At the r2SCAN+U level, MgGaCrO4 in P4122 shows a volume of 10.1 Å³ per atom.
According to DFT-r2SCAN, ordered Mg1.5Zn1.5As2 in Cm has a volume of 21.8 Å³ per atom.